Simulation summary

## Cs2AuCl (Cmcm)
HSE results
longest Cs bond length in the first coordination shell: 3.668 Å

## Cs2Pd2PtSe4 (Fmmm), +1.5% biaxial strain in the (010) plane
r²SCAN results
longest Cs bond length in the first coordination shell: 4.416 Å
relative change in the (010) interplanar spacing: -1.002 %

## CsNa$_{2}$O$_{6}$RbTi$_{2}$ (Amm2), +2.4% uniaxial strain parallel to [100]
r²SCAN results
longest Cs bond length in the first coordination shell: 3.727 Å
strain averaged over the two transverse directions: -0.551 %

## Cl$_{3}$Cs$_{2}$FH$_{2}$ (Fmm2), +1.2% uniaxial strain parallel to [100]
r²SCAN results
longest Cs bond length in the first coordination shell: 3.551 Å
strain averaged over the two transverse directions: -0.325 %

## Cl$_{3}$Cs$_{2}$Tl (Immm)
HSE results
longest Cs bond length in the first coordination shell: 3.550 Å

## Cs2Sn2Cl5I (Amm2), -2% biaxial strain in the (001) plane
HSE results
longest Cs bond length in the first coordination shell: 3.916 Å
relative change in the (001) interplanar spacing: 1.150 %

## CsF$_{4}$O$_{2}$OsRb (Cm), under biaxial strain of -3% in the (001) plane
r²SCAN results
longest Cs bond length in the first coordination shell: 3.413 Å
relative change in the (001) interplanar spacing: 3.432 %

## orthorhombic cesium lead bromide, -1.6% uniaxial strain parallel to [010]
r²SCAN results
longest Cs bond length in the first coordination shell: 3.956 Å
strain averaged over the two transverse directions: 0.600 %

## As$_{2}$AuCs$_{4}$Cu (C2/m), under 4 GPa
r²SCAN results
longest Cs bond length in the first coordination shell: 4.136 Å
ΔV/V: -14.16 %

## CsRbAu2O4 (Amm2), at 2 GPa
HSE results
longest Cs bond length in the first coordination shell: 3.000 Å
ΔV/V: -8.937 %

## CdCs$_{2}$S$_{2}$ (Ibam), under biaxial strain of +1.6% in the (010) plane
r²SCAN results
longest Cs bond length in the first coordination shell: 4.208 Å
relative change in the (010) interplanar spacing: -1.123 %

## BiCsN (C2/m), under biaxial strain of +2% in the (010) plane
r²SCAN results
longest Cs bond length in the first coordination shell: 3.375 Å
relative change in the (010) interplanar spacing: -1.456 %